We ran r2SCAN meta-GGA on Ga5V2 in P4/mbm and found that its net spin moment is 0.00 Bohr magnetons per atom. We ran r2SCAN+rVV10 on MoCrSe4 in P-6m2 and found that its net spin moment is 0.00 Bohr magnetons per atom. When TlCuSeO5H in P21/m is calculated with r2SCAN meta-GGA, the net spin moment is 0.00 Bohr magnetons per atom. When europium aluminum borate in C2 is calculated with r2SCAN meta-GGA, the net spin moment is 0.30 Bohr magnetons per atom.